Q: What does HSE06 on r2SCAN geometries give for an O atom (of a hydroxyl; neighbours Zn at 1.99 Å (which has 4 O), Zn at 2.05 Å (4 O), In at 2.50 Å (4 O); H at 0.974 Å; 0.97 Å from the defect) at interstitial H (charge -1; as a hydroxyl; nearest metals Zn at 2.5 Å, Zn at 2.5 Å, In at 2.6 Å, Ga at 2.7 Å and Ga at 2.9 Å) in reduced-density amorphous InGaZnO4 (ρ = 5.53 g cm⁻³) (remark: such values missed their lab check; a learned potential made the glass; metals trap two of the electrons, and in HSE06 such forms are almost never as stable as charge +1)?
A: The ¹⁷O quadrupolar coupling constant C_Q is -5.38 MHz and the asymmetry parameter η of the electric field gradient tensor is 0.32.

Task: estimate the HSE06 on r2SCAN geometries result for an O atom (bonded to 2 Ga and 1 Zn at 1.82 to 2.00 Å) (the higher in coupling of 2 such) in amorphous In-Ga-Zn oxide (In:Ga:Zn = 1:3:2) (defect-free, quenched sample 1) (remark: such values missed their lab check; a learned potential made the glass).
Answer: ¹⁷O quadrupolar coupling constant C_Q 5.86 MHz

Q: What does HSE06 on r2SCAN geometries give for an O atom (bonded to 1 In and 3 Zn; 2.85 Å from the defect) at interstitial H (charge -1; as H on metal; nearest metals Zn at 1.6 Å, Zn at 1.8 Å, In at 2.9 Å, Zn at 3.0 Å and In at 3.3 Å) in In-Ga-Zn oxide (amorphous, 1:1:4 metal atomic ratio) (remark: such values missed their lab check; a learned potential made the glass; usually not the lowest form at this charge)?
A: The ¹⁷O quadrupolar coupling constant C_Q is -1.80 MHz.

Q: What does DFT (r2SCAN) give for an O atom (bonded to 1 In and 2 Ga at 1.82 to 2.24 Å) in In-Ga-Zn oxide (amorphous, 4:2:3 metal atomic ratio) (quenched structure 4, no defects) (remark: such values missed their lab check; a learned potential made the glass)?
A: The ¹⁷O quadrupolar coupling constant C_Q is 5.15 MHz and the asymmetry parameter η of the electric field gradient tensor is 0.63.

Task: estimate the LAK on r2SCAN geometries result for an O atom (bonded to 1 Ga and 2 Zn; 3.07 Å from the defect) at an O vacancy (charge 0; the missing O was bonded to 2 Ga and 1 Zn; nearest metals Ga at 1.5 Å, Ga at 1.7 Å, Zn at 2.2 Å, Ga at 3.2 Å and Ga at 3.3 Å) in amorphous gallium zinc oxide with an atomic Ga:Zn ratio of 2:1 (remark: such values missed their lab check; a learned potential made the glass).
Answer: ¹⁷O quadrupolar coupling constant C_Q 4.80 MHz

Task: estimate the LAK on r2SCAN geometries result for an O atom (bonded to 2 In and 1 Ga; 2.65 Å from the defect) at interstitial H (charge -1; as H on metal; nearest metals Ga at 1.8 Å, In at 2.0 Å, In at 2.7 Å, In at 3.1 Å and In at 3.4 Å) in amorphous indium gallium oxide with an atomic In:Ga ratio of 1:1 (remark: such values missed their lab check; a learned potential made the glass; usually not the lowest form at this charge; includes a lasting rearrangement of the glass).
Answer: ¹⁷O quadrupolar coupling constant C_Q -2.82 MHz

Task: estimate the LAK on r2SCAN geometries result for an O atom (bonded to 3 Ga; 2.83 Å from the defect) at an O vacancy holding one H (charge -1; as H on metal; the missing O was bonded to 1 In, 2 Ga and 1 Zn; nearest metals Zn at 1.5 Å, Ga at 1.8 Å, Ga at 2.1 Å, Zn at 2.6 Å and In at 3.6 Å) in amorphous In-Ga-Zn oxide (In:Ga:Zn = 2:3:1) (remark: such values missed their lab check; a learned potential made the glass; metals trap two of the electrons, and in HSE06 such forms are almost never as stable as charge +1).
Answer: ¹⁷O quadrupolar coupling constant C_Q 4.78 MHz

Task: estimate the DFT (r2SCAN) result for an O atom (bonded to 1 In, 1 Ga and 1 Zn; 3.86 Å from the defect) at interstitial H (charge +1; as a hydroxyl; nearest metals Ga at 2.4 Å, In at 2.5 Å, Ga at 2.5 Å, Zn at 2.6 Å and Ga at 2.9 Å) in amorphous In-Ga-Zn oxide (In:Ga:Zn = 2:2:1) (remark: such values missed their lab check; a learned potential made the glass).
Answer: ¹⁷O quadrupolar coupling constant C_Q 4.87 MHz and asymmetry parameter η of the electric field gradient tensor 0.39

Q: What does DFT (r2SCAN) give for an O atom (bonded to 1 In, 1 Ga and 1 Zn; 3.72 Å from the defect) at an O vacancy (charge +2; the missing O was bonded to 1 In, 1 Ga and 2 Zn; nearest metals In at 2.3 Å, Zn at 2.4 Å, Zn at 2.5 Å, Ga at 3.1 Å and Zn at 3.2 Å) in In-Ga-Zn oxide (amorphous, 4:1:1 metal atomic ratio) (remark: such values missed their lab check; a learned potential made the glass; includes a lasting rearrangement of the glass)?
A: The ¹⁷O quadrupolar coupling constant C_Q is 5.26 MHz and the asymmetry parameter η of the electric field gradient tensor is 0.43.

Task: estimate the LAK on r2SCAN geometries result for an O atom (bonded to 3 Ga; 3.68 Å from the defect) at interstitial H (charge -1; as a hydroxyl; nearest metals Ga at 2.4 Å, Ga at 2.5 Å, Ga at 2.5 Å, Ga at 2.6 Å and Ga at 2.7 Å) in amorphous Ga2O3 (remark: such values missed their lab check; a learned potential made the glass; metals trap two of the electrons, and in HSE06 such forms are almost never as stable as charge +1; includes a lasting rearrangement of the glass).
Answer: ¹⁷O quadrupolar coupling constant C_Q 3.79 MHz

Q: What does LAK on r2SCAN geometries give for an O atom (bonded to 4 In; 2.79 Å from the defect) at interstitial H (charge -1; as H on metal; nearest metals In at 1.7 Å, Zn at 2.3 Å, Ga at 3.0 Å, In at 3.4 Å and In at 3.4 Å) in In-Ga-Zn oxide (amorphous, 2:1:1 metal atomic ratio) (remark: such values missed their lab check; a learned potential made the glass; usually not the lowest form at this charge)?
A: The ¹⁷O quadrupolar coupling constant C_Q is -1.94 MHz.

Q: What does DFT (r2SCAN) give for an O atom (bonded to 2 In and 1 Zn; 2.94 Å from the defect) at interstitial H (charge +1; as a hydroxyl; nearest metals In at 2.4 Å, In at 2.7 Å, In at 2.8 Å, In at 2.9 Å and In at 3.3 Å) in amorphous indium zinc oxide with an atomic In:Zn ratio of 2:1 (remark: such values missed their lab check; a learned potential made the glass)?
A: The ¹⁷O quadrupolar coupling constant C_Q is 4.69 MHz and the asymmetry parameter η of the electric field gradient tensor is 0.89.